Compound; Space group; System; Theory; Remark; Result
elemental ruthenium; P6_3/mmc, hexagonal; Mn solute atom at the (0001) surface, non-reconstructed (01-19) stepped surface, terraces of average width 10.5 Å bounded alternately by A and B steps, for the densely packed B step with triangular microfacets, Mn line density 1/(8.1 Å) along the step; r2SCAN+rVV10 on rescaled PBEsol geometries; "this method missed its lab check; a single point with large forces left, so relaxing it would change the energy; relaxed with another moment than this method's; this functional magnetizes the slab"; "step binding energy (most stable step site vs. most stable terrace site, positive if the step is favored) 0.19 eV; change in step formation energy per unit length when Mn moves from a terrace site to a step site -24 meV/Å; log10 enrichment factor of the preferred step site over the preferred terrace site from dilute-limit Boltzmann statistics at 25 °C 3.2; log10 enrichment factor of the preferred step site over the preferred terrace site from dilute-limit Boltzmann statistics at 200 °C 2.0; log10 enrichment factor of the preferred step site over the preferred terrace site from dilute-limit Boltzmann statistics at 400 °C 1.4"
titanium(III) nitride; Fm-3m, cubic; atomic fluorine adsorbed on the (100) surface, unreconstructed vicinal (501) surface, steps along [010], terrace width 10.5 Å, one F atom per 8.4 Å of step length; GGA-PBEsol; the same calculation in r2SCAN+rVV10 missed its lab check; "step binding energy (most stable step site vs. most stable terrace site, positive if the step is favored) 0.88 eV; change in step formation energy per unit length when F moves from a terrace site to a step site -105 meV/Å; log10 enrichment factor of the preferred step site over the preferred terrace site from dilute-limit Boltzmann statistics at 25 °C 14.9; log10 enrichment factor of the preferred step site over the preferred terrace site from dilute-limit Boltzmann statistics at 200 °C 9.4; log10 enrichment factor of the preferred step site over the preferred terrace site from dilute-limit Boltzmann statistics at 400 °C 6.6"
Mo; Im-3m; solute Ge on the (110) surface, unreconstructed, with the step along [1-11], on the vicinal (5 4 -1) surface with terraces 11.5 Å wide, one Ge per 8.1 Å of step; RPBE on rescaled PBEsol geometries; the same calculation in r2SCAN+rVV10 missed its lab check; "step binding energy (most stable step site vs. most stable terrace site, positive if the step is favored) 0.30 eV; change in step formation energy per unit length when Ge moves from a terrace site to a step site -36 meV/Å; log10 enrichment factor of the preferred step site over the preferred terrace site from dilute-limit Boltzmann statistics at 25 °C 5.1; log10 enrichment factor of the preferred step site over the preferred terrace site from dilute-limit Boltzmann statistics at 200 °C 3.2; log10 enrichment factor of the preferred step site over the preferred terrace site from dilute-limit Boltzmann statistics at 400 °C 2.2"
iridium; Fm-3m, cubic; Ru solute atom at the (111) surface, (332) vicinal, no reconstruction, step B (close-packed, triangular microfacet), 12.5 Å terraces, 1 Ru/8.1 Å of step; r2SCAN+rVV10 on rescaled PBEsol geometries; "this method missed its lab check; relaxed with another moment than this method's; a lower electronic state may be missing"; "step binding energy (most stable step site vs. most stable terrace site, positive if the step is favored) 0.11 eV; change in step formation energy per unit length when Ru moves from a terrace site to a step site -14 meV/Å; log10 enrichment factor of the preferred step site over the preferred terrace site from dilute-limit Boltzmann statistics at 25 °C 1.9; log10 enrichment factor of the preferred step site over the preferred terrace site from dilute-limit Boltzmann statistics at 200 °C 1.2; log10 enrichment factor of the preferred step site over the preferred terrace site from dilute-limit Boltzmann statistics at 400 °C 0.8"